First-principles data

* K2CuCoF6 (P4/mmm): r2SCAN+U spin polarization P of the electric current 100 %
* orthorhombic Ca2Pt3Au4 (Fmmm, No. 69): r²SCAN Vzz at the Ca nucleus 1.02 ×10²¹ V/m², η of the EFG at Ca 0.46, absolute value of the nuclear quadrupole coupling constant of calcium 1.01 MHz, highest NQR transition frequency for Ca 0.212 MHz
* tetragonal TaNbPdAu (P4mm, No. 99): r²SCAN formation energy -0.2 eV/atom
* orthorhombic MoIr2Al8 (Immm, No. 71): r²SCAN 4d orbital population per Mo atom (occupied states) 5.8, occupied Mo 4d band centre relative to EF -2.64 eV, 5d orbital population per Ir atom (occupied states) 8.2, occupied Ir 5d band centre relative to EF -3.91 eV, 3p orbital population per Al atom (occupied states) 2.1, occupied Al 3p band centre relative to EF -4.64 eV
* orthorhombic Cd2GeO4 (Fddd, No. 70): r²SCAN energy above the ground-state hull 7 meV atom⁻¹, crystal binding energy relative to isolated atoms 4.04 eV/atom, crystal density 6.46 g cm⁻³ [experiment: Cd2GeO4 (olivine, Pnma): density = 6.4 g/cm³ (direct density measurement)]
* rhombohedral CaCu2Si (R-3m, No. 166): r²SCAN elastic stiffness C11 200 GPa, elastic stiffness C12 54.2 GPa, elastic stiffness C13 25.2 GPa, elastic stiffness C33 104 GPa, elastic stiffness C44 15.7 GPa, elastic stiffness C14 5.8 GPa
* orthorhombic C4H4N4O2 (Pccn, No. 56): r2SCAN+rVV10 atomic volume 10 Å3/atom
* tetragonal Ti3Al (I4/mmm, No. 139): r²SCAN unscreened Drude plasma frequency ħω_p 2.36 eV, lowest plasmon energy 16.43 eV, −Re(ε)/Im(ε) at a wavelength of 633 nm 0.01, fraction of incident sunlight absorbed by an opaque specimen 41 %, luminous transmittance T_lum for a 10 nm thin film 19 %, mean ε2 over 800–2500 nm (interband only, no Drude term) 42
* monoclinic CuWO3F2 (P2_1/m, No. 11): r²SCAN elastic stiffness C11 257 GPa, elastic stiffness C12 41.3 GPa, elastic stiffness C13 52.5 GPa, elastic stiffness C22 91.2 GPa, elastic stiffness C23 64.9 GPa, elastic stiffness C33 152 GPa
* orthorhombic Sc6NiPd5 (Immm, No. 71): r²SCAN G-modulus 41.4 GPa, Young's modulus E 111 GPa, transverse contraction ratio 0.35, crystal density 6.80 g cm⁻³, modulus of hydrostatic compression 120 GPa, AU 0.04
* monoclinic Y6Ag3Al (P2_1/m, No. 11): r²SCAN atomic volume 26 Å3/atom
* tetragonal Sc2MgRh4In (P4/mmm, No. 123): r²SCAN atomic volume 16 Å3/atom
* KPdSn (C2/m): r²SCAN density of states at the Fermi energy 0.23 per eV per atom
* tetragonal La2Rh4AgSn3 (P-4m2, No. 115): r²SCAN 5d orbital population per La atom (occupied states) 2.0, occupied La 5d band centre relative to EF -2.43 eV, 4f orbital population per La atom (occupied states) 0.2, occupied La 4f band centre relative to EF -1.67 eV, 4d orbital population per Rh atom (occupied states) 8.5, occupied Rh 4d band centre relative to EF -2.27 eV
* InGaSe3 (P21/m): r2SCAN+rVV10 electron effective mass me* along the b direction 0.20 mₑ, electron effective mass at 10° from the normal to the bc plane 0.52 mₑ, me* at 10° from c 0.74 mₑ
* tetragonal TaNi8 (I4/mmm, No. 139): r²SCAN density of states at the Fermi energy 1.07 per eV per atom
* monoclinic CuInSn (C2/m, No. 12): r²SCAN unscreened Drude plasma frequency ħω_p 6.75 eV, lowest bare plasma energy over all polarisations 6.15 eV, lowest plasmon energy 12.53 eV, −Re(ε)/Im(ε) at a wavelength of 633 nm 1.3, fraction of incident sunlight absorbed by an opaque specimen 19 %, luminous transmittance T_lum for a 10 nm thin film 15 %
* orthorhombic MgRh2Ir (Cmmm, No. 65): r²SCAN real dielectric function ε1(633 nm) -22, optical dielectric constant (imaginary part, 633 nm) 23
* tetragonal Lu2Mo3O12 (P-42_1m, No. 113): r2SCAN shifted to the HSE06 gap no(589 nm) 1.98, refractive index at 589 nm for light polarized along c 2.01
* orthorhombic LaFeAl4 (Pmma, No. 51): r²SCAN elastic stiffness C44 70.6 GPa, elastic stiffness C55 47.3 GPa, elastic stiffness C66 86.5 GPa
* tetragonal MnFe2ZnC (P4/mmm, No. 123): r²SCAN Bader volume averaged over Mn sites 11.0 Å3, Bader volume averaged over Fe sites 11.5 Å3, Bader volume averaged over Zn sites 14.4 Å3, Bader volume averaged over C sites 9.5 Å3
* MnAl10 (Fd-3m): r²SCAN atomic volume 16 Å3/atom
* monoclinic FeAl2Br8 (C2/m, No. 12): r2SCAN+U+rVV10 Bader volume averaged over Fe sites 12.0 Å3, Bader volume averaged over Al sites 5.3 Å3, Bader volume averaged over Br sites 38.3 Å3
* La4SnSbO (Cmcm): r2SCAN+rVV10 logarithmic volume derivative of the magnetic moment 0.73, modulus of hydrostatic compression 62.0 GPa
* trigonal YbCd(OH)2Br2 (P3m1, No. 156): r2SCAN+rVV10 density of states at the Fermi energy 0.40 per eV per atom
* monoclinic CsNbOCl4 (C2, No. 5): HSE06 calculated bandgap energy 3.7 eV
* hexagonal Cs4RbKSb2 (P-6m2, No. 187): r2SCAN+rVV10 energy spacing of the two uppermost valence bands 0.08 eV
* orthorhombic SrHgGeS4 (Ama2, No. 40): r2SCAN+rVV10 shifted to the HSE06 gap E_onset (direct absorption, α = 1/μm) 3.40 eV, calculated absorption onset relative to the band gap 0.50 eV, E_onset (direct absorption, α = 10/μm) 3.63 eV, 589 nm absorption coefficient due to k-conserving transitions 0.00 per μm, ideal solar cell efficiency for a 0.5 μm thick absorber with direct absorption only 1.8 %
* SrTcTeO6 (P312): r2SCAN shifted to the HSE06 gap no(589 nm) 2.11, refractive index at 589 nm for light polarized along c 1.88
* Sc3AgC (Imma): r²SCAN shortest Sc–C bond length 2.26 Å, shortest Sc–Ag bond length 2.78 Å
* tetragonal LaRhGa3 (I4mm, No. 107): r²SCAN B0 92 GPa
* SrAg2AlS4 (I222): r²SCAN partial DOS of Ag 4d states at EF per eV and Ag atom 0.36, partial DOS of Sr 4d states at EF per eV and Sr atom 0.044, partial DOS of Al 3p states at EF per eV and Al atom 0.035, partial DOS of S 3p states at EF per eV and S atom 0.48